formula, space group, method, spontaneous magnetization [T], P(E_F) [%]
Sr2EuMoO6, P21/c, DFT-r2SCAN, 0.57, 100